{"compound": "vacant O site with 2 N occupying 2 adjacent O sites, near the amorphous Al₂O₃/amorphous InGa₃Zn₂O₈ interface", "system": "0.7 Å into the a-Al₂O₃ from interface 1", "method": "HISS", "remark": "one site in one model; a metastable level in HSE06; the defect moves or rebonds away from this site; includes a wider rearrangement of the stack; an unsure charge correction; a broken-symmetry spin state; the same calculation in HSE06 missed its lab check", "ε(+5/+4) − E_VBM, a-InGa₃Zn₂O₈ [eV]": 1.03}